Calculated properties

r2SCAN on HSE06 geometries predicts that a Lu atom occupying a Hf lattice site in polar orthorhombic HfO₂ (space group No. 29) (charge +1, spin 1, about C1 symmetry, nucleus: O with 3 Hf at 2.13 to 2.27 Å and 1 O at 2.35 Å, 4.41 Å from the atom with the most spin) (remark: a lower, rearranged state exists; the electron may be partly the host's own; in a test radical the isotropic part was over 25% off the all-electron value) has a ¹⁷O isotropic hyperfine coupling constant of -36.4 MHz and an axial component of the ¹⁷O hyperfine tensor, (A∥ − A_iso)/2 of -37.6 MHz.
DD-PBE0 on HSE06 geometries predicts that a Si atom occupying a Zr lattice site complexed with a Sr atom occupying a Zr lattice site in monoclinic ZrO₂ (charge -1, spin 1/2, about C1 symmetry, nucleus: O with 1 O at 2.11 Å and 3 Zr at 2.17 to 2.27 Å, with the most spin) (remark: this charge is never the stable one) has a ¹⁷O isotropic hyperfine coupling constant of -65.0 MHz, an axial component of the ¹⁷O hyperfine tensor, (A∥ − A_iso)/2 of -104 MHz, a ¹⁷O quadrupole coupling constant of -10.5 MHz and a site spin magnetisation (Voronoi-cell integration) of 0.657 electrons.
HSE06 gives a Co atom occupying a Hf lattice site in ordered Hf₀.₅Zr₀.₅O₂ (space group No. 7) (polar orthorhombic phase, Hf and Zr in alternate (001) planes, charge -1, spin 2, about C1 symmetry, nucleus: O with 1 Co at 1.86 Å, 1 Hf at 2.19 Å and 1 Zr at 2.23 Å, 1.86 Å from the atom with the most spin) a ¹⁷O isotropic hyperfine coupling constant of -17.9 MHz, an axial component of the ¹⁷O hyperfine tensor, (A∥ − A_iso)/2 of 3.04 MHz, a ¹⁷O quadrupole coupling constant of -2.58 MHz, an electric field gradient asymmetry parameter of 0.81, a site spin magnetisation (Voronoi-cell integration) of 0.273 electrons and an atomic s spin population ρs (PAW sphere) of 0.010 electrons.
HSE06 predicts that a Ga atom occupying an Al lattice site complexed with an Y atom occupying an Al lattice site in α-Al₂O₃ (space group No. 167) (charge -1, spin 1/2, about C1 symmetry, nucleus: O with 3 Al at 1.84 to 1.94 Å and 1 Ga at 1.94 Å, 1.94 Å from the atom with the most spin) (remark: this charge is never the stable one) has a ¹⁷O isotropic hyperfine coupling constant of -123 MHz, an axial component of the ¹⁷O hyperfine tensor, (A∥ − A_iso)/2 of -11.9 MHz, a ¹⁷O quadrupole coupling constant of 1.87 MHz, an electric field gradient asymmetry parameter of 0.81, a site spin magnetisation (Voronoi-cell integration) of 0.079 electrons and an atomic s spin population ρs (PAW sphere) of 0.013 electrons.